InAl2P3 [I-4m2], under 8 GPa by PBEsol -> calculated band-gap energy 1.30 eV
CdMgSSe [Pmn21] by HSE06 -> calculated band-gap energy 2.86 eV
TaIrSi [F-43m], ε_[111] = -1.5%, uniaxial by BEEF-vdW -> calculated band-gap energy 0.79 eV
C3Ge2Si [Imm2] by r2SCAN -> calculated band-gap energy 0.70 eV